Simulation summary

compound; symmetry; case; theory; remark; result
Th7Rh3; P63mc; (10-10) surface; RPBE; -; "RPBE activation energy for H2 dissociation from the gas phase 0.15 eV; transition-state energy E_TS for dissociative adsorption of H2 with the RPBE functional 0.15 eV; final-state energy E_FS for H2 dissociation (adjacent fragments, RPBE) -1.03 eV"
Co1 Cu2 Ni2; No. 166; (0001) surface; RPBE; on (0001), nearest to Cu; "RPBE activation energy for H2 dissociation from the gas phase 0.75 eV; transition-state energy E_TS for dissociative adsorption of H2 with the RPBE functional 0.75 eV; final-state energy E_FS for H2 dissociation (adjacent fragments, RPBE) 0.19 eV"
Ir1 Mo1 Pd1; No. 10; (1 0 0) surface; RPBE; -; "RPBE activation energy for H2 dissociation from the gas phase 0.32 eV; transition-state energy E_TS for dissociative adsorption of H2 with the RPBE functional 0.32 eV; final-state energy E_FS for H2 dissociation (adjacent fragments, RPBE) -0.41 eV"
Au4 U1 Zn2; No. 139; (1 0 1) surface; RPBE; on (101), nearest to Au; "RPBE activation energy for H2 dissociation from the gas phase 0.36 eV; transition-state energy E_TS for dissociative adsorption of H2 with the RPBE functional 0.36 eV; final-state energy E_FS for H2 dissociation (adjacent fragments, RPBE) -0.08 eV"
VCuGa2; P4/mmm; (111) surface; RPBE; -; "RPBE activation energy for H2 dissociation from the gas phase 0.00 eV; RPBE energy barrier for H2 dissociation from the molecularly adsorbed state 0.25 eV; transition-state energy E_TS for dissociative adsorption of H2 with the RPBE functional -0.26 eV; adsorption energy of intact H2 (RPBE) -0.51 eV; final-state energy E_FS for H2 dissociation (adjacent fragments, RPBE) -0.48 eV"
Bi2 Ni1 Pd1; No. 164; (10-10) surface; RPBE; -; "RPBE activation energy for H2 dissociation from the gas phase 0.47 eV; final-state energy E_FS for H2 dissociation (adjacent fragments, RPBE) 0.26 eV"